First-principles data

α-AlF3(01-12) with one added AlF3 unit, ligand transfer F* + GaCl3 → Cl* + GaFCl2, which hands Cl to the added Al atom (originally bonded to 5 F), 1.92 nm² cell / RPBE//r2SCAN+rVV10 (remark: r2SCAN+rVV10 missed its lab check on barriers; a higher saddle may lie on the way; a lower path may exist; the barrier may be largely the molecule's release from another site) / intrinsic barrier from the adsorbed state: 1.24 eV / transition state energy with respect to the separated reactants: 0.82 eV / reverse barrier from the adsorbed products: 0.56 eV